First-principles data

| Formula | Symmetry | Functional | Intrinsic resistivity at 300 K [μΩ·cm] | measured |
|---|---|---|---|---|
| hexagonal HfTi2B6 | P6/mmm, No. 191 | r²SCAN | 6.4 | - |
| AlB2-type hafnium diboride | P6/mmm, No. 191 | r²SCAN | 5.0 | resistivity = 11 μΩ cm |
| trigonal NbVN | P31m, No. 157 | r²SCAN | 40.0 | - |
| cubic Ir7Zn | Fm-3m, No. 225 | GGA-PBEsol | 10.6 | - |
| orthorhombic BaZnGa | Imm2, No. 44 | r²SCAN | 108.4 | - |
| tetragonal Sc3HfCu2 | P4/mmm, No. 123 | GGA-PBEsol | 43.2 | - |
| hexagonal Ca3Al4Ga2 | P-62m, No. 189 | GGA-PBEsol | 31.9 | - |
| tetragonal La2CuSiAl6 | P4mm, No. 99 | GGA-PBEsol | 37.4 | - |
| TiRu6Rh | Fm-3m | r²SCAN | 13.3 | - |
| fcc calcium metal | - | r²SCAN | 6.1 | resistivity = 3.6 μΩ cm (298 K, conductivity) |
| tetragonal Cu3Al | I4/mmm, No. 139 | r²SCAN | 4.5 | - |
| hexagonal ordered Zr0.5Ti0.5Al3 | P-6m2, No. 187 | r²SCAN | 36.6 | - |
| tetragonal Sr2Pd | I4/mmm, No. 139 | GGA-PBEsol | 20.5 | - |
| orthorhombic TaMo2Si6 | C222, No. 21 | r²SCAN | 49.4 | - |
| orthorhombic TiTa2W3 | Cmm2, No. 35 | GGA-PBEsol | 25.0 | - |
| orthorhombic ZrHf2CN2 | Imm2, No. 44 | GGA-PBEsol | 11.6 | - |